DFT-r2SCAN gives neutral antisite Pt on the Sc sublattice (Pt_Sc) in ScPt3Al2 [P63/mmc, No. 194] (supercell of 48 atoms) a mean radial displacement of the defect's first coordination shell (positive outward) of -0.020 angstrom and a maximum displacement of a host atom from its unrelaxed position of 0.094 angstrom.
DFT-HSE06 gives a neutral Te vacancy (site 1 of 3) in Mg4Zn4S5Te3 [P3m1] (64-atom cell) a mean radial displacement of the defect's first coordination shell (positive outward) of -0.338 angstrom and a maximum displacement of a host atom from its unrelaxed position of 0.495 angstrom.
DFT-r2SCAN predicts that a neutral vacant Pt site (Va_Pt) (site 2 of 3) in Yb3Pt4 [R-3, No. 148] (supercell of 28 atoms) (remark: doubtful) has a mean radial displacement of the defect's first coordination shell (positive outward) of -0.006 angstrom and a maximum displacement of a host atom from its unrelaxed position of 0.079 angstrom.
DFT-r2SCAN predicts that a neutral vacant Sb site (Va_Sb) (site 6 of 8) in In5Al3Sb8 [Cm, No. 8] (supercell of 48 atoms) has a mean radial displacement of the defect's first coordination shell (positive outward) of -0.543 angstrom and a maximum displacement of a host atom from its unrelaxed position of 0.575 angstrom.
DFT-r2SCAN gives a neutral vacant Ir site (Va_Ir) in Mg6Ir [Cmcm, No. 63] (supercell of 42 atoms) a mean radial displacement of the defect's first coordination shell (positive outward) of 0.081 angstrom and a maximum displacement of a host atom from its unrelaxed position of 0.183 angstrom.
DFT-r2SCAN predicts that a neutral vacant F site (Va_F) in Rb2CaNiF6 [Fm-3m, No. 225] (supercell of 30 atoms) has a mean radial displacement of the defect's first coordination shell (positive outward) of -0.091 angstrom and a maximum displacement of a host atom from its unrelaxed position of 0.156 angstrom.
DFT-r2SCAN predicts that a neutral vacant C site (Va_C) (next to 1 Ge and 3 Si) in Ge6Si5C3 [Cm, No. 8] (supercell of 28 atoms) has a mean radial displacement of the defect's first coordination shell (positive outward) of -0.188 angstrom and a maximum displacement of a host atom from its unrelaxed position of 1.170 angstrom.
DFT-r2SCAN gives neutral antisite Zr on the Ti sublattice (Zr_Ti) in Zr2TiGeO8 [C222, No. 21] (supercell of 48 atoms) a mean radial displacement of the defect's first coordination shell (positive outward) of 0.096 angstrom and a maximum displacement of a host atom from its unrelaxed position of 0.121 angstrom.
DFT-r2SCAN predicts that a neutral Sn vacancy in SnGe2STe2 [P3m1] (24-atom cell) has a mean radial displacement of the defect's first coordination shell (positive outward) of 0.301 angstrom and a maximum displacement of a host atom from its unrelaxed position of 0.441 angstrom.
DFT-r2SCAN predicts that a neutral vacant Au site (Va_Au) (site 4 of 4) in AuAgIn [P3m1, No. 156] (supercell of 48 atoms) has a mean radial displacement of the defect's first coordination shell (positive outward) of -0.070 angstrom and a maximum displacement of a host atom from its unrelaxed position of 0.225 angstrom.
DFT-r2SCAN predicts that a neutral vacant Ir site (Va_Ir) (site 2 of 3) in Y2Ir4GeSi3 [P-4m2, No. 115] (supercell of 30 atoms) has a mean radial displacement of the defect's first coordination shell (positive outward) of -0.073 angstrom and a maximum displacement of a host atom from its unrelaxed position of 0.106 angstrom.
DFT-r2SCAN gives neutral antisite Ca on the Al sublattice (Ca_Al) in CaPt2AlGe [P4/nmm, No. 129] (supercell of 30 atoms) a mean radial displacement of the defect's first coordination shell (positive outward) of 0.183 angstrom and a maximum displacement of a host atom from its unrelaxed position of 0.191 angstrom.
DFT-r2SCAN gives a neutral F vacancy (site 1 of 2) in PbGe2F6 [C2/m] (36-atom cell) a mean radial displacement of the defect's first coordination shell (positive outward) of 0.308 angstrom and a maximum displacement of a host atom from its unrelaxed position of 1.267 angstrom.
DFT-r2SCAN gives a neutral O vacancy (site 4 of 4) in MgTiNb2O8 [C2] (24-atom cell) a mean radial displacement of the defect's first coordination shell (positive outward) of 0.137 angstrom and a maximum displacement of a host atom from its unrelaxed position of 0.359 angstrom.
DFT-r2SCAN predicts that a neutral vacant In site (Va_In) in ScInAl2N4 [Pmm2, No. 25] (supercell of 32 atoms) has a mean radial displacement of the defect's first coordination shell (positive outward) of 0.069 angstrom and a maximum displacement of a host atom from its unrelaxed position of 0.142 angstrom.
DFT-r2SCAN gives a neutral vacant Rh site (Va_Rh) in Sr2LaRh [Cm, No. 8] (supercell of 36 atoms) a mean radial displacement of the defect's first coordination shell (positive outward) of 0.092 angstrom and a maximum displacement of a host atom from its unrelaxed position of 0.146 angstrom.
DFT-r2SCAN gives neutral antisite Rh on the Ir sublattice (Rh_Ir) in NbIr2Rh [P4/mmm, No. 123] (supercell of 32 atoms) a mean radial displacement of the defect's first coordination shell (positive outward) of 0.000 angstrom and a maximum displacement of a host atom from its unrelaxed position of 0.006 angstrom.
DFT-r2SCAN predicts that a neutral vacant B site (Va_B) in Sc2Ir5B2Si [P4/mbm, No. 127] (supercell of 40 atoms) has a mean radial displacement of the defect's first coordination shell (positive outward) of 0.032 angstrom and a maximum displacement of a host atom from its unrelaxed position of 0.096 angstrom.
DFT-r2SCAN gives a neutral vacant Al site (Va_Al) in BiRu2AlO6 [R3, No. 146] (supercell of 40 atoms) a mean radial displacement of the defect's first coordination shell (positive outward) of 0.296 angstrom and a maximum displacement of a host atom from its unrelaxed position of 0.338 angstrom.
DFT-r2SCAN predicts that a neutral vacant Sb site (Va_Sb) (site 2 of 2) in Ba8Sb5Te [I-4, No. 82] (supercell of 28 atoms) has a mean radial displacement of the defect's first coordination shell (positive outward) of 0.152 angstrom and a maximum displacement of a host atom from its unrelaxed position of 0.220 angstrom.
DFT-r2SCAN gives a neutral vacant O site (Va_O) (site 5 of 5) in ZnMnSiO5 [P-1, No. 2] (supercell of 32 atoms) (remark: not the ground state) a mean radial displacement of the defect's first coordination shell (positive outward) of -0.116 angstrom and a maximum displacement of a host atom from its unrelaxed position of 1.600 angstrom.
DFT-HSE06 gives a neutral vacant O site (Va_O) (site 1 of 2) in Cd2OS [Cm, No. 8] (supercell of 32 atoms) a mean radial displacement of the defect's first coordination shell (positive outward) of -0.155 angstrom and a maximum displacement of a host atom from its unrelaxed position of 0.409 angstrom.
DFT-r2SCAN gives a neutral vacant Sn site (Va_Sn) in SnSi5C6 [P-4m2, No. 115] (supercell of 48 atoms) a mean radial displacement of the defect's first coordination shell (positive outward) of 0.105 angstrom and a maximum displacement of a host atom from its unrelaxed position of 0.105 angstrom.
DFT-r2SCAN gives a neutral Ga vacancy (next to 2 Ga and 4 Zn) in Zn3Ga5 [R-3m] (32-atom cell) a mean radial displacement of the defect's first coordination shell (positive outward) of -0.145 angstrom and a maximum displacement of a host atom from its unrelaxed position of 0.589 angstrom.
rev-vdW-DF2 predicts that a neutral vacant Se site (Va_Se) in Ga2TeSe [P-6m2, No. 187] (supercell of 32 atoms) (remark: doubtful: the cell, or its vacuum, may be too small for this result) has a mean radial displacement of the defect's first coordination shell (positive outward) of 0.424 angstrom and a maximum displacement of a host atom from its unrelaxed position of 0.821 angstrom.
DFT-r2SCAN gives a neutral Ru vacancy (next to 3 In and 6 La) in LaRuIn [P31m] (27-atom cell) a mean radial displacement of the defect's first coordination shell (positive outward) of 0.068 angstrom and a maximum displacement of a host atom from its unrelaxed position of 0.114 angstrom.
DFT-r2SCAN predicts that a neutral S vacancy in Cu3NbS3Se [R3m] (32-atom cell) has a mean radial displacement of the defect's first coordination shell (positive outward) of 0.012 angstrom and a maximum displacement of a host atom from its unrelaxed position of 0.127 angstrom.
DFT-r2SCAN gives neutral antisite Mo on the Al sublattice (Mo_Al) in WMo5Al2 [P-4m2, No. 115] (supercell of 32 atoms) a mean radial displacement of the defect's first coordination shell (positive outward) of 0.014 angstrom and a maximum displacement of a host atom from its unrelaxed position of 0.022 angstrom.
DFT-r2SCAN gives neutral antisite Ca on the Pd sublattice (Ca_Pd) (site 2 of 3) in Ca2Pd4CuAs3 [P-4m2, No. 115] (supercell of 30 atoms) a mean radial displacement of the defect's first coordination shell (positive outward) of 0.219 angstrom and a maximum displacement of a host atom from its unrelaxed position of 0.317 angstrom.
DFT-r2SCAN gives a neutral vacant Ti site (Va_Ti) (site 1 of 3) in Ti2Se3 [P-31c, No. 163] (supercell of 40 atoms) a mean radial displacement of the defect's first coordination shell (positive outward) of 0.006 angstrom and a maximum displacement of a host atom from its unrelaxed position of 0.119 angstrom.
DFT-r2SCAN predicts that a neutral vacant Hf site (Va_Hf) in calcium hafnium oxide [Imma, No. 74] (supercell of 30 atoms) has a mean radial displacement of the defect's first coordination shell (positive outward) of 0.101 angstrom and a maximum displacement of a host atom from its unrelaxed position of 0.187 angstrom.
DFT-r2SCAN gives a neutral vacant Sr site (Va_Sr) in Sr2CaPt6PdB2 [P-1, No. 2] (supercell of 36 atoms) a mean radial displacement of the defect's first coordination shell (positive outward) of -0.058 angstrom and a maximum displacement of a host atom from its unrelaxed position of 0.499 angstrom.